Computed values

With r2SCAN ΔSCF on r2SCAN+rVV10 geometries, we obtain for a surface O atom (bonded to 2 Hf, and to B of the adsorbate; 0.1 Å below the adsorbate-free surface's top heavy atom) beside intact adsorbed BCl3 on fluorinated (001)-oriented m-HfO2 slab with 7.6 bridge-bonded F atoms per nm² (0.95 nm⁻² coverage) (remark: its lab check passed, but had no case like this; one of several forms of this termination; the surface is metastable, as it has a lower form; partly dissociated, with a bond stretched by over 18%) an O 1s BE (vs. E_vac of the adsorbate-free surface, one-point calibration to experiment) of 537.20 eV, an O 1s binding energy shift relative to the substrate peak of 0.76 eV, an initial-state contribution to the O 1s core-level shift relative to the substrate peak of 0.17 eV and a relaxation contribution to the O 1s chemical shift with respect to the substrate peak of 0.59 eV.